H2* + Br* → HBr* + H* on the silicon-terminated (112) surface of tetragonal WSi2 by r2SCAN+rVV10//rev-vdW-DF2 (remark: the same calculation in rev-vdW-DF2 missed its lab check) -> activation energy E_a (reference: reactants adsorbed separately) 1.01 eV
the reaction Al(CH3)2* + MoO2Cl2* → Al(CH3)2Cl* + MoO2Cl* on Mo(110) by optB88-vdW//rev-vdW-DF2 (remark: the same calculation in rev-vdW-DF2 missed its lab check; only an estimate, as no saddle converged) -> activation energy E_a (reference: reactants adsorbed separately) 0.31 eV
reaction Ru(dmpd)* + O* → Ru(CH3C(CH)CHC(CH2)CH3)* + OH* on Ru(10-15), dmpd: 2,4-dimethylpentadienyl by r2SCAN+rVV10//rev-vdW-DF2 (remark: the same calculation in rev-vdW-DF2 missed its lab check) -> activation energy E_a (reference: reactants adsorbed separately) 1.73 eV
step in which adsorbed CHCC(C)CHCHC and adsorbed O react to give adsorbed CCHCHC(C)CC and adsorbed OH on Ir(211) by r2SCAN+rVV10//rev-vdW-DF2 (remark: the same calculation in rev-vdW-DF2 missed its lab check) -> activation energy E_a (reference: reactants adsorbed separately) 1.60 eV